{"compound": "conversion of adsorbed CH3C(CH3)N and adsorbed oxygen into adsorbed CH3C(CH2)N and adsorbed OH on Mo(321)", "method": "r2SCAN+rVV10//rev-vdW-DF2", "remark": "the same calculation in rev-vdW-DF2 missed its lab check", "reaction barrier referenced to the separately adsorbed reactants [eV]": 1.12}